Simulation summary

DFT (r2SCAN) predicts that RbSbTeO6 in Imma, No. 74 has an electronic permittivity by r2SCAN of 3.41.